First-principles data

At the r²SCAN+SOC level, Heusler NbRu$_{2}$Ga shows a density of electronic states g(E) within roughly 0.4 eV on either side of the Fermi level of 0.091 states/eV per atom. According to HISS, triclinic BaAg$_{2}$SiS$_{3}$Se (#1) (remark: doubtful) has a computed E$_{g}$^dir of 2.820 eV. According to vdW-DF-cx, rhombohedral PbIrF$_{6}$ (#148) has a magnetization M of 0.12 Bohr magnetons per atom. According to HSE06, tetragonal Zr$_{2}$CuSn (#123) has a C$_{13}$ of 97.98 GPa, a C$_{33}$ of 154.2 GPa, a C$_{44}$ of 83.57 GPa, a Poisson's ratio (Voigt–Reuss–Hill average) of 0.339, an aggregate compressional wave velocity V$_{P}$ of 4.612 km/s and a S-wave velocity of the polycrystalline material of 2.274 km/s. At the PBEsol level, K2BaMo2O8 (R-3m) (+2% uniaxial strain along [1-100], other dimensions held) (remark: without LO-TO splitting) shows a highest phonon wavenumber at q = 0 (without LO–TO splitting) of 905 1/cm. According to r2SCAN, tetragonal Be$_{2}$SnSiAs$_{4}$ (#82) (under biaxial strain of +0.8% in the (110) plane) has a computed E$_{g}$^dir of 1.343 eV. At the PBEsol level, cubic LiTiRhSn (#216) (remark: doubtful) shows a hole effective mass m$_{h}$* harmonically averaged over directions of 1.091 mₑ. At the r²SCAN+rVV10+SOC level, rhombohedral PdPtBr$_{6}$ (#148) shows a formation enthalpy of -0.50 eV/atom. According to r2SCAN, orthorhombic SrPtH$_{4}$ (#71) has a mean atomic volume of 12.3 Å3/atom. At the r2SCAN level, tetragonal NbMoN (#129) (under biaxial strain of +2% in the (001) plane) shows a mean atomic volume of 12.8 Å3/atom. According to r2SCAN, SrCa3Rh4Sn4 (I4mm) has a formation enthalpy of -0.72 eV/atom. According to EAM (force field), PdAu (P-3m1) has a mean atomic volume of 15.9 Å3/atom. At the MACE-MPA-0+D3(BJ) (machine-learned potential) level, trigonal InGa$_{7}$Se$_{6}$S$_{2}$ (#156) (+2% [11$\bar{2}$0] uniaxial strain) shows a mean atomic volume of 24.8 Å3/atom. According to PBEsol, tetragonal Pb$_{5}$C$_{4}$Ge (#119) has a density of electronic states g(E) within roughly 0.2 eV on either side of the Fermi level of 0.147 states/eV per atom. According to HSE06, rhombohedral aluminium monoxycarbide (#166) (remark: without LO-TO splitting) has a highest phonon wavenumber at q = 0 (without LO–TO splitting) of 792 1/cm. At the r²SCAN+D3(BJ) level, monoclinic Ge$_{4}$S$_{7}$Te (#6) (using the Hf$_{4}$S$_{7}$Te cell parameters) shows a density of electronic states g(E) within roughly 0.4 eV on either side of the Fermi level of 0.171 states/eV per atom. According to HSE06, NiAs-type chromium(II) telluride (#194) has a computed energy band gap of 0.00 eV. In experiments on it, the band gap is 0 eV (B8_1 (NiAs type), metallic, no gap). At the HSEsol level, CV2 (P-3m1) shows a density of electronic states g(E) within roughly 0.4 eV on either side of the Fermi level of 0.335 states/eV per atom. At the PET-OMat-S (machine-learned potential) level, rhombohedral CsRbPdH$_{2}$ (#160) shows a formation enthalpy of -0.26 eV/atom. According to PBEsol, Ga2AlBP4 (R3m) has a lowest optical phonon frequency at Γ (imaginary shown as negative) of 68.12 1/cm, a lattice thermal conductivity (κ$_{xx}$ + κ$_{yy}$ + κ$_{zz}$)/3 at 300 K of 19.12 W/mK, a lattice thermal conductivity κ$_{⊥}$ (normal to c) at 300 K of 21.11 W/mK and a directionally averaged lattice thermal conductivity at 300 K without isotope scattering of 19.59 W/mK. According to PET-OMat-S (machine-learned potential), NiRh2Ga3 (P4/mmm) has a mean atomic volume of 13.5 Å3/atom. According to DD-r²SCANH, tetragonal Na$_{2}$MgGeSe$_{4}$ (#82) (under an applied pressure of 1 GPa) has a computed energy band gap of 3.76 eV. According to HSE06, La2Rh3Ge (R-3m) (-3% biaxial strain in the (0001) plane) has a mean atomic volume of 18.2 Å3/atom. According to r2SCAN, cubic Ba$_{2}$SrMg (#216) has a density ρ of 3.425 g/cc, an avg. NN distance r$_{NN}$ of 3.934 Å, a cell length a of 9.084 Å and a mean Mg-site bond distance (CN = 8) of 3.934 Å.